DFT results

At the r2SCAN meta-GGA level, a two-dimensional crystal of SnCl2 [No. 12] (1 ML) shows a CBM depth below vacuum of 3.91 eV.
At the r2SCAN meta-GGA level, Pd5Au7 [No. 12] shows a formation enthalpy of -0.08 eV atom⁻¹.
At the DFT (PBEsol) level, KSr2RuO5 [No. 71] (remark: not the ground state) shows a longitudinal wave velocity of the polycrystalline aggregate of 5.363 km s⁻¹, a S-wave velocity of the polycrystalline material of 2.864 km s⁻¹ and a θD from the mean sound velocity of 387.9 K.
According to HSE06 hybrid DFT, Rh3Sn [Fmmm] has a bulk modulus of 232 GPa.